{"formula": "Ba2CuAgO3", "sg": "Cm", "xc": "HSE", "remark": "doubtful: it includes the strain energy of another functional's geometry", "energy of mixing from Ba2Cu2O3 and Ba2Ag2O3 in the C2/m structure [meV/atom]": 7.211}